Calculated properties

YRh3P [No. 107]
functional: r2SCAN
volume-specific absorption cross-section σ_abs/V of a small sphere in H₂O (400–700 nm): 14 μm²/μm³
volume-specific absorption cross-section σ_abs/V of a small sphere in H₂O (700–1350 nm): 4.2 μm²/μm³

MgNi6Sn6 [No. 191]
functional: r2SCAN
Ni 3d orbital occupancy per atom: 9.0
centroid of the occupied Ni 3d PDOS (E_F = 0): -2.07 eV
Sn 5s orbital occupancy per atom: 1.5
centroid of the occupied Sn 5s PDOS (E_F = 0): -8.07 eV
Sn 5p orbital occupancy per atom: 3.0
centroid of the occupied Sn 5p PDOS (E_F = 0): -4.10 eV

Zr2NiPd3Al2 [No. 156]
functional: r2SCAN
Zr 4d orbital occupancy per atom: 2.9
centroid of the occupied Zr 4d PDOS (E_F = 0): -2.39 eV
Ni 3d orbital occupancy per atom: 8.8
centroid of the occupied Ni 3d PDOS (E_F = 0): -1.96 eV
Pd 4d orbital occupancy per atom: 9.2
centroid of the occupied Pd 4d PDOS (E_F = 0): -3.91 eV

Y4Ni2Ge4Bi [C2/m]
functional: r2SCAN
Y 4d partial density of states at the Fermi level per eV per Y atom: 0.40
Ni 3d partial density of states at the Fermi level per eV per Ni atom: 0.48
Ge 4s partial density of states at the Fermi level per eV per Ge atom: 0.015
Ge 4p partial density of states at the Fermi level per eV per Ge atom: 0.22
Bi 6s partial density of states at the Fermi level per eV per Bi atom: 0.070
Bi 6p partial density of states at the Fermi level per eV per Bi atom: 0.14

NbRhPd2 [No. 139]
functional: r2SCAN
Re(ε) at 633 nm: 19
imaginary dielectric function ε_2(633 nm): 47

GaTiV3Se8 [No. 160]
functional: r2SCAN
Bader partial charge averaged over Ga sites: 1.08 e
Bader partial charge averaged over Ti sites: 1.67 e
Bader partial charge averaged over V sites: 1.38 e
Bader partial charge averaged over Se sites: -0.86 e

Sc(NH3)Cl3 [No. 2]
functional: r²SCAN+rVV10 shifted to the HSE06 gap
refractive index at 589 nm in a direction 16° from the a axis: 1.75
refractive index at 589 nm for light polarized at 38° to b: 1.78
refractive index at 589 nm for light polarized at 53° to b: 1.80

Y4ZnSn3 [No. 25]
functional: r2SCAN
magnetic polarization J: 0.023 T
spin polarisation at the Fermi level: -2 %

MgTiIrPt [No. 216]
functional: r2SCAN
calculated E_gap: 0.0 eV

NbNiB [C2/m]
functional: r2SCAN
bare Drude plasma energy: 3.97 eV
smallest eigenvalue of the unscreened plasma frequency tensor: 3.38 eV
lowest bulk plasmon energy: 21.12 eV
solar absorptance of an opaque sample: 43 %
luminous transmittance of a 10 nm thick film: 22 %
hyperbolic spectral bandwidth Δ(ħω): 0.00 eV

Sc2CoAg [No. 123]
functional: r2SCAN
interband ε_2 at 3 eV: 11
interband ε_2 at 5 eV: 6.1

RuAu2Zn5 [No. 139]
functional: r2SCAN
main component V_zz of the EFG tensor at Ru: -1.47 ×10²¹ V/m²
η_Q(Ru): 0.00
modulus of the ruthenium nuclear quadrupole coupling e²Qq/h: 16.3 MHz
highest nuclear quadrupole resonance frequency of ruthenium: 4.90 MHz

SnP4 [No. 14]
functional: r2SCAN
main component V_zz of the EFG tensor at Sn: 9.10 ×10²¹ V/m²
η_Q(Sn): 0.58

C10H16CuIN4S2 [No. 15]
functional: r²SCAN+rVV10
average volume per atom: 11 Å³/atom

bastnäsite-(Ce) (Ce(CO3)F)
functional: r²SCAN+U
first-order pressure coefficient of the electronic gap: -5.0 meV/GPa
calculated V(dE_g/dV): 0.55 eV
calculated V(∂E_g^dir/∂V): 0.55 eV
d(log moment)/d(log volume): 0.03
inverse volume compressibility: 110 GPa

NaTlRhF6 [No. 102]
functional: r2SCAN
average volume per atom: 15 Å³/atom

NaB(OH)4 [No. 14]
functional: r²SCAN+rVV10
compression modulus: 32 GPa

Th2Fe17 [No. 166]
functional: r2SCAN
interband ε_2 at 0.5 eV: 84
interband ε_2 at 0.75 eV: 59
interband ε_2 at 1 eV: 39
interband ε_2 at 1.25 eV: 30
interband ε_2 at 1.5 eV: 25
interband ε_2 at 2 eV: 24

C17H16N2 [P-1]
functional: r²SCAN+rVV10
shear modulus G: 5.1 GPa
tensile modulus: 13.4 GPa
Poisson's ratio σ: 0.31
D_calc: 1.30 g/cm^3
inverse volume compressibility: 11.6 GPa
A_U: 2.3

Na3WN3 [No. 9]
functional: r2SCAN
m_e* at 2° from the (100) plane normal: 0.53 mₑ
electron effective mass along the b axis: 0.94 mₑ
m_e* (2° from [001]): 1.5 mₑ

Ni6AlAs [No. 123]
functional: r2SCAN
compression modulus: 205 GPa

Ti3Te [No. 221]
functional: r2SCAN
interband ε_2 at 3 eV: 10
interband ε_2 at 5 eV: 7.8

SrCa7Mn6Ti2O23 [No. 1]
functional: HSE06
calculated E_gap: 0.0 eV

CaAl2Te4 [No. 66]
functional: r²SCAN+rVV10 shifted to the HSE06 gap
refractive index n along [100] at λ = 589 nm: 3.11
refractive index for 589 nm light polarised parallel to the b-axis: 2.85
refractive index along the c axis at 589 nm: 2.85

HgAl2TeSe3 [No. 1]
functional: HSE06
calculated E_gap: 2.2 eV

V2Ni3Ir4 [No. 12]
functional: r2SCAN
main component V_zz of the EFG tensor at V: 1.71 ×10²¹ V/m²
η_Q(V): 0.87
modulus of the vanadium nuclear quadrupole coupling e²Qq/h: 2.16 MHz
highest nuclear quadrupole resonance frequency of vanadium: 0.425 MHz

Tb3MnB7 [No. 63]
functional: r2SCAN
compression modulus: 163 GPa

SrRh3B2 [No. 191]
functional: r2SCAN
reflection dip wavelength λ_dip: 390 nm
reflectance R(λ_dip): 38 %

ZnInSn [P-1]
functional: r2SCAN
reflectance at a wavelength of 450 nm: 85 %
reflectance at a wavelength of 550 nm: 84 %
reflectance at a wavelength of 633 nm: 85 %
reflectance at a wavelength of 650 nm: 85 %

CsK2AgI4 [No. 63]
functional: r²SCAN+rVV10
calculated SOC-corrected minimum direct gap: 3.14 eV

CoPO4 [Pnma]
functional: HSE06
calculated E_g (direct): 2.94 eV

KCaHF2 [No. 123]
functional: r²SCAN shifted to the HSE06 gap
index of refraction at 589 nm for light polarized perpendicular to the c-axis: 1.50
refractive index along the c axis at 589 nm: 1.51